compound & symmetry & case & functional & remark & result \\
\hline
Cd4Hg2Se5Te & Cm, no. 8 & - & hybrid DFT (HSE06) & - & calculated largest energy gap near the Fermi level 0.703 eV; calculated HOMO-LUMO energy gap ΔE_HL 0.703 eV \\
Mg2Cd4SeTe5 & Pmm2, no. 25 & neutral Te vacancy (VTe) (site 2 of 5), 24-atom cell, from the pure elements & optPBE-vdW & doubtful: it includes the strain energy of another functional's geometry & defect formation energy 2.45 eV \\
BaN6(010) & P21/m, no. 11 & 4.3 Å film & DFT (r2SCAN) & - & VBM depth below vacuum 5.88 eV \\
PtNi5Al6 & Pmmm, no. 47 & neutral O at an interstitial site (O(i)), 24-atom cell & DFT (PBEsol) & - & average DOS within approximately ±0.4 eV of the Fermi level 0.371 states/eV per atom \\
CoPt2Ni & P4/mmm & - & EAM (force field) & - & average volume per atom 12.7 A^3/atom \\
ordered Hf0.5Ti0.5N & P63/mmc, no. 194 & neutral antisite Hf on the Ti sublattice (HfTi), 32-atom cell & WC & - & average DOS within approximately ±0.4 eV of the Fermi level 0.142 states/eV per atom \\
xenotime HoPO4 & - & - & r2SCAN+SOC & - & net magnetization 0.66 μB per atom \\
Sc6Ir5Pt & Cmmm & (010) surface, 19.9 Å film & DFT (r2SCAN) & - & E_surf 2.09 J/m^2 \\
double perovskite Ca2FeOsO6(010) & - & 11.0 Å film & hybrid DFT (HSE06) & doubtful & largest atomic spin magnetic moment 4.148 μB \\
HfNb2Sn(100) & P21/m, no. 11 & 8.5 Å film & DFT (r2SCAN) & - & work function Φ 3.84 eV \\
TaFe4Zn & F-43m, no. 216 & Zr on the Ta site (ZrTa), 1 in 4 & DFT (PBEsol) & - & substitutional energy -0.36 eV \\
BaAg2SnSe3Te & P1, no. 1 & Cd on the Ag site (CdAg) (site 1 of 2), 1 in 8 & hybrid DFT (HSE06) & - & calculated largest energy gap near the Fermi level 0.698 eV; calculated HOMO-LUMO energy gap ΔE_HL 0.000 eV \\
Pb3SnSe3Te & Amm2, no. 38 & neutral antisite Pb on the Sn sublattice (PbSn), 32-atom cell, from the pure elements & PET-MAD-S 1.6 (machine-learned potential) & - & defect formation energy -0.52 eV \\
In4N2AsSb & Pmm2, no. 25 & neutral antisite Sb on the As sublattice (SbAs), 32-atom cell & DFT (r2SCAN) & - & mean radial shift ⟨Δr⟩ of the defect's first neighbours (negative if inward) 0.129 angstrom; largest displacement of a host atom 0.133 angstrom \\
CaGeO3 perovskite & Pnma & As substituting for O (5-fold site), 1 in 24 & r2SCAN+rVV10 & - & total spin moment m_s of the cell 1 μB; largest atomic spin magnetic moment 0.365 μB \\
Au2Sn3(0001) & P63/mmc, no. 194 & 6.6 Å film & DFT (PBEsol) & - & E_surf 0.63 J/m^2 \\